Calculated properties

[GGA-PBEsol] Ge3Si3N8 in Pm, +1.5% uniaxial strain along [100]: length of lattice vector a = 7.940 Å, lattice constant b = 2.991 Å, cell length c = 7.839 Å, crystallographic density D_x = 4.286 g/cm³, avg. NN distance r_NN = 1.773 Å, minimum first-shell distance around N = 1.737 Å
[PET-OMat-S (machine-learned potential)] CoPt₄Ni₃Si₈ in Pm: formation energy from the elements = -0.57 eV per atom
[GGA-PBE] Mg₂LiPd in Fm3̄m: density of electronic states g(E) within roughly 0.2 eV on either side of the Fermi level = 0.405 states/eV per atom, average Fermi velocity = 8.301 10⁵ m/s
[GLLB-SC] Zn₄S₃Se in P3m1, under uniaxial strain of +2% in the [0001] direction: reciprocal of the direction-averaged inverse hole effective mass = 0.425 m0